PBEsol gives neutral argon at an interstitial site (Ar_i) in cubic barium zirconium oxide (Pm-3m, no. 221) (periodic cell with 40 atoms) a calculated widest gap near the Fermi level of 2.616 eV and a calculated gap between filled and empty levels of 2.616 eV. Experiment gives undoped BaZrO3 (cubic perovskite, Pm-3m) a band gap of 5.3 eV.
PBEsol gives silver gallate (AgGaO2) (I-42d, no. 122) a density of states within about 0.4 eV of the Fermi level of 0.379 states/eV per atom.
optB86b-vdW gives the (11-20) surface of TaNbC (P3m1) (4.7 Å film) a density of states within about 0.2 eV of the Fermi level of 0.893 states/eV per atom.
r2SCAN+D3(BJ) predicts that indium replacing hafnium (In_Hf) (site 2 of 4) in SnHf4S3Se7 (P3m1, no. 156) (substituted fraction x = 1/12) (remark: doubtful) has a net spin moment of the cell of 0.239 μB and a largest spin moment on one atom of 0.049 μB.
PBEsol gives Ga2In6As4SbP3 (Fmm2, no. 42) an energy of mixing from In3GaAs2Sb2 and In3GaAs2P2 in the Pmm2 structure of 4.385 meV/atom.
rVV10 predicts that iodine replacing tellurium (I_Te) in 1T-silicon ditelluride (substituted fraction x = 1/36) has a substitution energy of -0.87 eV.
OFR2 gives neutral hydrogen at an interstitial site (H_i) in intermetallic TaIr7 (Fm-3m, no. 225) (periodic cell with 32 atoms) a density of states within about 0.4 eV of the Fermi level of 0.724 states/eV per atom.
WC gives lanthanum manganese gallium germanide (La3MnGa3Ge2) (P-62m, no. 189) (remark: not the ground state) a density of states within about 0.2 eV of the Fermi level of 0.523 states/eV per atom, a spin polarisation near the Fermi level of -15.78 % and a largest spin moment on one atom of 3.083 μB.
PET-OMat-S (machine-learned potential) predicts that intermetallic Ti4Ag3Au5 (Imm2, no. 44) has a shear modulus (Hill average) of 31.70 GPa, a Young's modulus (Hill average) of 86.92 GPa, a highest zone-centre vibration of the computed cell of 301.2 cm⁻¹, a Poisson's ratio (Hill average) of 0.371, a longitudinal speed of sound in a polycrystal of 3.617 km/s and a transverse speed of sound in a polycrystal of 1.638 km/s.
PBEsol predicts that Ir substituting for Pt (11-fold site) in Pt5SnP (P4/mmm) (1 in 20) has a density of states within about 0.4 eV of the Fermi level of 0.329 states/eV per atom.
HISS+SOC gives neutral antisite antimony on the bismuth sublattice (Sb_Bi) in calcium bismuth antimonide (Ca4Bi2Sb) (I-42d, no. 122) (periodic cell with 28 atoms) a density of states within about 0.4 eV of the Fermi level of 0.431 states/eV per atom.
HISS gives yttrium scandium nitride (Y5ScN6) (C2/m, no. 12) a calculated band gap of 1.61 eV.
LAK gives a neutral vacancy on the carbon sublattice (V_C) (next to 1 C) in disilicon carbide (Si2C) (P2/m, no. 10) (periodic cell with 24 atoms) a density of states within about 0.4 eV of the Fermi level of 0.163 states/eV per atom.
r2SCAN gives the (110) surface plane of CsCl-type TlLi (21.7 Å thick film) a calculated band gap of 0.00 eV.
PBEsol gives a neutral vacancy on the scandium sublattice (V_Sc) in scandium copper silicide (ScCu2Si2) (I4/mmm, no. 139) (25 atoms per supercell, pure elements as reference) a formation energy of 3.91 eV.
HSE06 predicts that a (010) film of FeCo2B (about 10 Å thick) has a calculated band gap of 0.00 eV.
GAM predicts that Hf6PtSn (Pm-3) has a density of states within about 0.4 eV of the Fermi level of 1.069 states/eV per atom.
r2SCAN+D3(BJ) predicts that a sheet of lithium scandium iodide (LiScI4) (C2/m, no. 12) (number of layers: 1) (remark: doubtful) has a hole mass (harmonic mean over directions) of 0.722 m_e.
PET-OMAD-S (machine-learned potential) gives Mg2TeS (Cm) an elastic Debye temperature of 233.5 K.
PET-OMat-S (machine-learned potential) predicts that Fe10Co12AlIn (C2/m) has a formation energy of -0.08 eV per atom.
PBEsol+DMFT gives hafnium replacing platinum (Hf_Pt) in Cu3Au-type Pt3Cr (substituted fraction x = 1/24) a largest lasting moment of a d shell in the paramagnet of 3.686 μB and a largest instantaneous moment of a d shell of 3.893 μB.
optPBE-vdW predicts that a (10-10) film of intermetallic YPt2Sn (ca. 12 Å thick, outermost platinum exchanged for nickel) has a work function of 3.65 eV.
optB88-vdW predicts that zirconium germanide (Zr5Ge4) (P6_3/mcm, no. 193) has a density of states within about 0.4 eV of the Fermi level of 0.534 states/eV per atom.
r2SCAN+rVV10 predicts that a sheet of CoTe (P4/nmm) (1 layer) has a work function of 4.24 eV.
HSE03 predicts that the (100) surface plane of CuAg2PS4 (I-4, no. 82) (13.8 Å thick film) has an ionization energy of 6.29 eV.
PBEsol gives CsTiSe2 (C2/c) a magnetic moment of 0.25 μB per atom.
r2SCAN gives gold replacing copper (Au_Cu) (site 2 of 4) in intermetallic MnCu6Ga (Amm2, no. 38) (substituted fraction x = 1/24) a substitution energy of -0.06 eV.
vdW-DF-cx predicts that intermetallic TiWNiCu (P4mm, no. 99) has a largest spin moment on one atom of 0.001 μB.
TM predicts that a neutral Bi-on-Zr antisite (next to 3 Bi, 2 Ga and 10 Zr) in Zr10Ga3Bi3 (P-62m) (32-atom cell, from the pure elements) (remark: doubtful: it includes the strain energy of another functional's geometry) has a formation energy of 1.83 eV.
r2SCAN predicts that TaCo3Al2 (P4/mmm) has a volume of 12.1 Å³ per atom.
PBEsol gives Ga substituting for Ge (next to 5 Ge, 1 Ta and 4 Ti) in Ti2TaGe6 (C222) (1 in 24) a density of states within about 0.4 eV of the Fermi level of 0.374 states/eV per atom.
PBEsol gives the (100) surface plane of yttrium scandium indium nitride (YScInN3) (P4/nmm, no. 129) (8.3 Å thick film) a surface energy of 2.18 J/m².